According to HSE06 on r2SCAN geometries, an H atom (neighbours In at 1.86 Å (which has 6 O), In at 1.92 Å (5 O); nearest O at 2.36 and 2.43 Å) at interstitial H (charge -1; as H on metal; nearest metals In at 1.9 Å, In at 1.9 Å, Zn at 2.7 Å, In at 3.2 Å and In at 3.3 Å) in amorphous In-Ga-Zn oxide (In:Ga:Zn = 3:2:1) (remark: such values missed their lab check, which had only other elements; a learned potential made the glass; usually not the lowest form at this charge) has an electric quadrupole coupling constant C_Q of the ²H nucleus of 0.041 MHz and a quadrupolar asymmetry parameter ηQ of 0.85. According to PBEsol on HSE06 geometries, the C_O-V_O associate in ferroelectric orthorhombic hafnium(IV) oxide (charge -1, spin 1/2, on the O site with 3 Hf at a mean 2.10 Å and the O site with 4 Hf at a mean 2.18 Å, about C1 symmetry, nucleus: C with 4 Hf at 2.08 to 2.17 Å, part of the defect, 4.42 Å from the atom with the most spin) (remark: this charge is never the stable one; the electron may be partly the host's own) has an isotropic ¹³C hyperfine coupling constant of 9.68 MHz, a ¹³C anisotropic hyperfine parameter b (A∥ = a + 2b) of 4.94 MHz and a site spin magnetisation (Voronoi-cell integration) of 0.067 electrons. At the ωB97M-V/SMD//B3LYP-D4 with no outer waters level, [CrF2(OH)(H2O)3] dissolved in water (octahedral coordination, spin quartet) shows an energy of the highest occupied molecular orbital of -9.732 eV, a LUMO energy level (E_LUMO, potentially a diffuse state) of 0.564 eV, a solvation energy ΔE_solv in implicit solvent of -189.8 kJ mol⁻¹ and a total dipole μ_tot of 10.16 D. According to DFT-r2SCAN, the Hf_Zr-V_Zr associate in monoclinic zirconium(IV) oxide (most stable configuration on the diffusion path) (remark: a rival form or path lies close; an unsure charge correction; not checked against measurements) has a relaxation volume of the defect with charge -4, electron chemical potential at the VBM of 9.0 Å3 and a defect relaxation volume in charge state -4 at EF = E_CBM of 8.5 Å3. According to r2SCAN+rVV10//rev-vdW-DF2, Al(CH3)2ClF(ads) → Al(CH3)2Cl(ads) + F(ads) on Al-terminated γ-TiAl(110) (remark: the same calculation in rev-vdW-DF2 missed its lab check; the slab's lower magnetic state isn't used) has an ETS − EIS, with the adsorbed reactant as initial state of 1.32 eV. At the r2SCAN+rVV10 level, the removal of one surface atom as NH3(g) on initially bare (10-10)-oriented AlN after a surface uptake of 6.5 × 10¹⁴ HF/cm² (A = 0.93 nm² per surface cell) (remark: not checked against measurements; an upper bound) shows a minimum removal energy over the sites sampled, any ligands coming from the surface of 6.52 eV. According to DFT-r2SCAN, the H_i-H_i associate in rutile titanium(IV) oxide (P42/mnm, no. 136) (charge +2, C1 symmetry, local vibrational mode: the 2nd highest of 4, mainly a stretch of O-H) (remark: the perfect host has unstable modes in r2SCAN; the neighbours' giving way would lower it by roughly 2%) has a single-mode anharmonic fundamental ν01 of 3271 cm^-1, an anharmonic wavenumber of the first overtone of 6296 cm^-1, an anharmonic fundamental ν01 after H → D isotopic substitution of 2426 cm^-1, a ν(H)/ν(D) (anharmonic) of 1.348 and a percentage change in wavenumber from harmonic to anharmonic of -6.3 %. At the rev-vdW-DF2//r2SCAN+rVV10 level, the reaction MoCl5 → MoCl4* + Cl* at a full inhibitor layer of aniline (bound by aniline + OH* → C6H6N* + H2O; 3.9 per nm²) on non-crystalline Ta2O5 with 4.7 surface OH groups per square nanometer (slab cell with a surface area of 1.27 nm²) (remark: not checked against measurements; from a constrained structure, not a true saddle; its electronic state is in doubt; one patch of a glass that a learned potential made; the constraint may raise the top; the slab has a lower form) shows a transition-state level, with the zero of energy at the separated reactants of 1.69 eV.